DFT results

[LAK] Ga2NSb [P3m1]: mean atomic volume = 20 Å³ per atom
[MACE-MPA-0 (machine-learned potential)] Zr4MoN5 [R-3m]: mean atomic volume = 12 Å³ per atom
[DFT-PBEsol] SiC [P63/mmc]: average DOS within approximately ±0.2 eV of the Fermi level = 0.114 states/eV per atom, energy relative to the P3m1 phase = 711.7 meV atom⁻¹
[GW (G₀W₀@PBE)] hexagonal InGaO₃: theoretical band-gap energy = 2.9 eV [observed: InGaO3 (β-Ga2O3 type, C2/m): band gap 3.3 eV (approximate)]
[DFT-r2SCAN] ordered In₀.₇₅Ga₀.₂₅N [P6₃mc]: theoretical minimum direct band gap = 0.329 eV
[DFT-r2SCAN] Cs₂NaYCl₆ [Fm3̄m], at 1 GPa (remark: doubtful): harmonic mean of the directional hole effective masses = 1.697 m₀
[DFT-PBE] Cs3Cl2Br [P-6m2] (remark: doubtful): harmonic mean of the directional hole effective masses = 4.325 m₀
[DFT-PBE] InGaNAs [R3m], (0001) in-plane biaxial strain of +2.4%: average DOS within approximately ±0.2 eV of the Fermi level = 0.252 states/eV per atom, strain energy per atom = 5.560 meV atom⁻¹, mean in-plane normal stress in the tension-positive convention = 2.042 GPa